When a neutral silicon vacancy in hexagonal CMo2Si in P-6m2 (supercell size: 36 atoms) is calculated with r²SCAN+SOC, the DOS within ~0.4 eV of E_F is 0.526 states/eV per atom.

We ran vdW-DF3-opt1 on a neutral Au vacancy (12-fold site) in Au6Cu in P4/mmm (28-atom cell) and found that its DOS within ~0.4 eV of E_F is 0.267 states/eV per atom.

We ran DFT-LDA on hexagonal RhSi3Y2 in P63/mmc and found that its DOS within ~0.4 eV of E_F is 0.329 states/eV per atom.

When orthorhombic GeV6W in Amm2 is calculated with HSE06 hybrid DFT, the DOS within ~0.4 eV of E_F is 0.765 states/eV per atom.

When hexagonal AsCrHf in P-62m is calculated with MGGAC, the DOS within ~0.4 eV of E_F is 0.779 states/eV per atom.

We ran r²SCAN+D3(BJ) on a neutral magnesium-on-aluminum antisite defect (site 2 of 3) in tetragonal Al4Au3Ca2Mg in P-4m2 (supercell size: 30 atoms) and found that its DOS within ~0.4 eV of E_F is 0.465 states/eV per atom.

We ran rev-vdW-DF2 on antimony incorporated on the tellurium sublattice (site 6 of 7) in trigonal Nb2SeTe7W2 in P3m1 (1 of 21 replaced) and found that its DOS within ~0.4 eV of E_F is 0.558 states/eV per atom.

When ScHfIr2 in Cmmm is calculated with optB88-vdW, the DOS within ~0.4 eV of E_F is 0.577 states/eV per atom.

When zinc incorporated on the indium sublattice in rhombohedral AlIn3Pd4 in R3 (1 of 12 replaced) is calculated with HISS, the DOS within ~0.4 eV of E_F is 0.278 states/eV per atom.

We ran r²SCAN-L on palladium incorporated on the silicon sublattice in A15 trimolybdenum silicide in Pm-3n (25% Pd substitution) and found that its DOS within ~0.4 eV of E_F is 0.552 states/eV per atom.

When hexagonal Au4CuSn3 in P-6m2 is calculated with HSE06 hybrid DFT, the DOS within ~0.4 eV of E_F is 0.342 states/eV per atom.

When a neutral silicon self-interstitial in hexagonal LaSiZn in P63/mmc (supercell size: 36 atoms) is calculated with r²SCAN+SOC, the DOS within ~0.4 eV of E_F is 0.460 states/eV per atom.